Simulation summary

crystal	space group	case	functional	remark	result	expt.
Al5 As3 P1 Sb1	R3m	-	GGA-PBE	doubtful	mean high-frequency relative permittivity 9.966; directionally averaged long-wavelength refractive index 3.157	-
TiSnTeSSe2	-	sheet	GGA-PBE	-	ΔE$_{mix}$ vs. isostructural 2D TiSnS$_2$Se$_2$ and 2D TiSnTe$_2$Se$_2$ 2.692 meV/atom	-
PbSbAsO6	P312	(11-20) surface, 10.3 Å film	GGA-PBEsol	-	VBM depth below vacuum 7.19 eV	-
Ga1 In1 Se1 Te1	Cm	2D sheet, 1 layer	optB88-vdW	-	CBM depth below vacuum 4.39 eV	-
CsSeO4	I41/amd	(001) surface, 14.6 Å film	GGA-PBEsol	-	E$_{surf}$ 0.10 J m⁻²	-
ordered W$_{0.5}$Mo$_{0.5}$(010) slab	Cmmm	4.5 Å film	GGA-PBE	-	average nearest-neighbour interatomic distance 2.582 Å; film thickness t from the outermost nuclear positions 2.114 Å; shortest interatomic distance 2.529 Å	-
ordered Sc$_{0.6}$Ga$_{0.4}$N	I4/mmm	-	GGA-PBEsol	doubtful: the gap is so narrow that the bands may be crossed or inverted	calculated E$_{gap}$ 0.14 eV	-
SnSiO4	P-421m	(100) surface, 8.9 Å film	DFT-LDA	-	VBM depth below vacuum 7.72 eV	-
Hf1 N8 Si5	Pm	Si-site Bi (site 5 of 5), 1 in 15	r2SCAN meta-GGA	doubtful: it includes the strain energy of another functional's geometry	substitution energy E$_{sub}$ 7.67 eV	-
Ba3 O10 Pb1 S2	Cm	-	GGA-PBE	-	calculated density 4.793 g/cc; average nearest-neighbour interatomic distance 1.822 Å; a-axis lattice constant 14.47 Å; unit-cell parameter b 6.001 Å; lattice parameter c 7.387 Å; β (conventional cell) 114.4 degrees	-
magnesium zinc oxide Mg$_4$Zn$_3$O$_7$	C2/m	(100) surface, 9.5 Å film	revPBE	-	CBM depth below vacuum 2.43 eV	-
In2GaBAlSb5	C2	-	r2SCAN meta-GGA	-	cell volume per atom 28.9 Å³/atom	-
As1 Cl1 Mg2(11$\bar{2}$0) slab	R3m	4.4 Å film	LAK	doubtful: it includes the strain energy of another functional's geometry	E$_{surf}$ 0.35 J m⁻²	-
gallium aluminum antimonide Ga$_2$AlSb$_3$	Imm2	(100) surface, 8.7 Å film	GGA-PBEsol	-	E$_{surf}$ 0.58 J m⁻²	-
Ga2 N1 P1	P3m1	-	GGA-PBEsol	-	formation energy -0.24 eV/atom	-
Cd4 O1 S3	Pm$\bar{3}$m	-	GGA-PBEsol	-	calculated E$_{gap}$ 0.00 eV	-
lithium indium cobalt oxide Li$_3$InCo$_2$O$_6$	C2/m	-	revPBE	-	Debye temperature from elastic constants 524.0 K	-
zirconium titanium nitride ZrTi$_2$N$_3$	P$\bar{3}$m1	Ti-site Mo, 1 in 8	GGA-PBE	-	substitution energy E$_{sub}$ 2.89 eV	-
Bi3 Sb1 Te6	-	neutral Te vacancy (site 1 of 6) in a sheet, 20-atom cell, from the pure elements	DFT-LDA	doubtful: it includes the strain energy of another functional's geometry	defect formation energy 1.40 eV	-
InAlO3	R3c	-	vdW-DF	-	electron effective mass m* 0.30 m0	-
Al1 In1 N6 Sc3 Y1	Cm	-	GGA-PBEsol	-	formation energy -1.47 eV/atom	-
Ti-Co-Al compound Ti$_2$CoAl$_3$	P4mm	(110) surface, 4.1 Å film	r2SCAN meta-GGA	-	vacuum work function 4.04 eV	-
baddeleyite-type TiO$_2$	-	-	GGA-PBE	doubtful: it includes the strain energy of another functional's geometry	formation energy -2.98 eV/atom	TiO2 (phase not stated): formation enthalpy -939.7 kJ/mol (298.15 K)
hafnium nickel silicide HfNi$_2$Si$_2$	I4/mmm	(100) surface, 5.6 Å film	GGA-PBE	-	E$_{surf}$ 2.20 J m⁻²	-